We ran PBEsol on Rb2MgGeTe4 (I-42m) (+1.6% biaxial strain in the (100) plane) and found that its min. optical phonon freq. at Γ (imag. as negative) is 42.64 cm⁻¹.